compound  space group  system  theory  calculated widest gap near the Fermi level [eV]  calculated gap between filled and empty levels [eV]
MoSeTe3W  Pmm2  -  DFT-r2SCAN  0.847  0.847
wattersite CrHg5O6  -  neutral Hg vacancy (site 2 of 3), 24-site supercell  MVS  1.144  1.144
AsGa4InSb4  Cm  neutral Ga vacancy (site 1 of 4), 30-site supercell  DFT-HSE06  0.411  0.000
CdMg2O5Zn2  Imm2  Cu substituting for Zn (site 1 of 2), 1-in-10 replacement  GW (G₀W₀@r2SCAN)  1.608  1.608